First-principles data

* NaCrTe3 in #63: DFT-PBE density 4.84 g/cm³, cohesive energy 2.79 eV/atom, states at Fermi level 0.36 per eV per atom
* Au3Ga2Sn in #194: DFT (r2SCAN) volume 20.2 Å³/atom
* TiV2O7 in #11: r²SCAN+rVV10 volume 11.0 Å³/atom
* NaAl2H7 in #74: DFT (r2SCAN) volume 10.1 Å³/atom
* CdNiF4 in P-421m: r²SCAN+U energy of formation -2.37 eV/atom
* Rb2HfF6 in P-3m1: DD-r²SCANH with spin-orbit coupling excess of the least direct gap over the band gap by DD-r2SCANH 0.00 eV
* Cs2CdPdBr6 in #225: DFT (r2SCAN) energy of formation -1.26 eV/atom
* NaMo2O4 in #2: r²SCAN+U energy of formation -1.92 eV/atom
* CsTlSnBr6 in F-43m: HSEsol calculated band gap 2.33 eV
* ordered GaSe0.5S0.5 in #186: a fit to the RPA's screening (on r²SCAN's bands) inverse range of the screening 1.22 Å⁻¹
* HfTaN3 in #63, wavelength: 633, thickness: 10: DFT (r2SCAN) reflectance at 633 nm 33 %, plasmonic quality −ε1/ε2 at 633 nm 0.00, lightness L* 64, redness a* 2, yellowness b* -1, chroma C* 2
* MnCoSn4 in #125: DFT (r2SCAN) bulk modulus 67 GPa
* TcAs in Pnma: DFT (r2SCAN) bulk modulus 202 GPa
* Li5Cu2Al in P4mm: DFT-PBE density 2.47 g/cm³, energy above competing phases 16 meV/atom, cohesive energy 2.41 eV/atom, states at Fermi level 0.38 per eV per atom
* LiCo2O4 spinel: DFT (r2SCAN) lowest plasma frequency of any direction 1.28 eV, highest plasma frequency of any direction 1.28 eV, root-mean-square Fermi velocity 0.92 10⁵ m/s, resistivity times mean free path 30.4 10⁻¹⁶ Ω m², resistivity times mean free path, along the best axis 30.4 10⁻¹⁶ Ω m², resistivity times mean free path, along the worst axis 30.4 10⁻¹⁶ Ω m²
* CaPb2F6 in #139: DFT (r2SCAN) energy of formation -3.10 eV/atom
* Hf2N2Te in #15: hybrid DFT (HSE06) calculated least direct gap 2.13 eV
* potassium hexafluororhodate(IV) in #164: r²SCAN linear response magnon bandwidth by linear response 5 meV, Curie-Weiss temperature by linear response -9 K, magnon speed by linear response 3.4 km/s
* TaCoP in #62: DFT (LDA) net moment 0.00 μB/atom
* MgNi(OH)6 in #1: r²SCAN+rVV10 net moment 0.00 μB/atom
* Sr3Ge2O4Te3 in #160: DD-r²SCANH with spin-orbit coupling calculated band gap 2.83 eV
* Na2CuFe2O6 in #5: DFT (r2SCAN) volume 10.9 Å³/atom
* ThTiO4 in I41/amd, temperature: 1200: PET-MAD corrected by r²SCAN, by classical dynamics at 300 K linear thermal expansion at 300 K in dynamics under a potential corrected by DFT 3.8 10⁻⁶/K
* Cs2Ag3HfF12 in R-3m: DFT (r2SCAN) net moment 0.06 μB/atom
* YBC in #63: DFT (r2SCAN) energy of formation -0.55 eV/atom
* Li7Si2O6(AsO4) in #8: the RPA on the volume (on PBEsol's orbitals) volume by the RPA 10.03 Å³ per atom
* Np4Se7S3 in Pm: r²SCAN+rVV10 volume 22.2 Å³/atom
* Cu4SnP10 in R3m: DFT (r2SCAN) energy of formation -0.18 eV/atom
* LaNbSiO in P4/nmm: DFT (r2SCAN) density 5.69 g/cm³, energy above competing phases 210 meV/atom, cohesive energy 6.23 eV/atom, states at Fermi level 0.28 per eV per atom
* La2SeS2 in P-3m1: hybrid DFT (HSE06) calculated least direct gap 3.16 eV
* LuAgSe2 in #166: hybrid DFT (HSE06) calculated band gap 2.54 eV
* YCu6O8Cl in #225: DFT (r2SCAN) capacity on filling it with Li 83 mAh/g, mean voltage of filling it with Li 2.32 V